Simulation summary

Formula  Symmetry  System  Method  Remark  Result
TaCuSi₂  P4/nmm, tetragonal  -  r2SCAN+SOC  -  density of states within about 0.2 eV of the Fermi level 0.164 states/eV per atom
Zr₂S  P6₃/mmc, hexagonal  -  PBEsol  -  density of states within about 0.2 eV of the Fermi level 0.432 states/eV per atom
CdLa₂  Cmcm, orthorhombic  -  r2SCAN  -  lowest optical phonon at the zone centre (negative if imaginary) 11.27 cm⁻¹
Ga2AlPAs2  I-4m2  -  GFN1-xTB (tight binding)  -  lowest optical phonon at the zone centre (negative if imaginary) 60.22 cm⁻¹
ZrHfS₃Te  P3m1, trigonal  -1% biaxial strain in the (0001) plane  r2SCAN+rVV10  -  lowest optical phonon at the zone centre (negative if imaginary) 17.89 cm⁻¹
MgSc2Cd  P4/mmm  -  PET-OMat-S (machine-learned potential)  -  bulk modulus 56 GPa
Ga₅As₄Sb  Imm2, orthorhombic  -  r2SCAN  -  theoretical smallest direct gap 0.517 eV
Th₂N₂BrCl  P4mm, tetragonal  -  LAK  doubtful: it includes the strain energy of another functional's geometry  energy of mixing from ThNCl and ThNBr in the P4/nmm structure 8.040 meV/atom
Zr₈CN  Fm-3m, cubic  -  LDA  doubtful: it includes the strain energy of another functional's geometry  formation energy -0.57 eV/atom
ZrFe₄Au  F-43m, cubic  -  MACE-MPA-0 (machine-learned potential)  -  lowest optical phonon at the zone centre (negative if imaginary) 98.18 cm⁻¹
SrPd₂Sn  C2/m, monoclinic  -  HSE06  -  volume 24.1 Å³/atom
MoRh₂  Cmcm, orthorhombic  -  SevenNet-l3i5 (machine-learned potential)  without LO-TO splitting  highest zone-center phonon 200 cm-1
MgCdHgTe₃  Imm2, orthorhombic  -  PBEsol+D3(BJ)  -  theoretical band gap 0.57 eV
Ba2GeO4  I4/mmm  -  rMGGAC  -  theoretical smallest direct gap 4.085 eV
Ta2WIr  Fm-3m  -  PBEsol  -  lowest optical phonon at the zone centre (negative if imaginary) 138.8 cm⁻¹; electron-phonon coupling constant λ 0.690; electrons' mean free path at 300 K 3.743 nm
InAl₅PAs₅  Pmm2, orthorhombic  at 2 GPa  GFN1-xTB (tight binding)  -  volume 21.6 Å³/atom
Pb2IrRhN2  Pmmm  -  vdW-DF  -  formation energy 0.24 eV/atom
CsKPH  P3m1  -  PBEsol  -  electron effective mass 0.33 m_e
SnPbGe₂  P3m1, trigonal  -  PET-OMat-S (machine-learned potential)  -  bulk modulus 40 GPa
Nb₃MoRu₂  Cmmm, orthorhombic  -  PET-OMAD-S (machine-learned potential)  -  volume 15.7 Å³/atom
TaNbMn  Imma, orthorhombic  -  PBEsol+DMFT  -  largest lasting moment of a d shell in the paramagnet 1.020 μB; largest instantaneous moment of a d shell 2.263 μB; mass enhancement of the quasiparticles 1.856
WMoO₄  R3m, rhombohedral  -  evGW0@r2SCAN  -  theoretical band gap 1.07 eV
β-molybdenum digermanide  -  -  r2SCAN  -  density of states within about 0.4 eV of the Fermi level 0.200 states/eV per atom; highest zone-centre vibration of the computed cell 263.8 cm⁻¹
iron antimonate (FeSbO₄)  Cmmm, orthorhombic  -  PBEsol  doubtful: it relaxed to a cell whose proportions differ from the given one's by over 8%  volume 11.2 Å³/atom
AgCuGa  Cc  -  PBEsol  -  lowest optical phonon at the zone centre (negative if imaginary) 63.29 cm⁻¹; electron-phonon coupling constant λ 0.432; electrons' mean free path at 300 K 10.43 nm
SrCaLa4In2N2  I4/mmm  +3.6% uniaxial strain along [110]  CHGNet 0.3.0 (machine-learned potential)  without LO-TO splitting  highest zone-center phonon 286 cm-1
MnPtCu2  I4/mmm  +3% uniaxial strain along [110]  PET-OMat-S (machine-learned potential)  -  lowest optical phonon at the zone centre (negative if imaginary) 139.0 cm⁻¹
CuAgGa₂Br₈  C2, monoclinic  at 1.5 GPa  B3PW91  -  theoretical band gap 3.73 eV
BaSr₂CaO₄  Cmmm, orthorhombic  -  TPSS  -  hole mass (harmonic mean over directions) 1.039 m_e; energy of mixing from BaSr3O4 and BaCa3O4 in the Cmmm structure -2.549 meV/atom
ZnGa₄P₄S  R3m, rhombohedral  -  HSE06  -  theoretical band gap 2.30 eV
SrAlZn₂Ga  Imm2, orthorhombic  -  r2SCAN  -  resistivity at 300 K 13.7 μΩ cm
HgZnSTe  I2₁2₁2₁, orthorhombic  -  Stillinger-Weber (force field)  -  lowest optical phonon at the zone centre (negative if imaginary) 72.51 cm⁻¹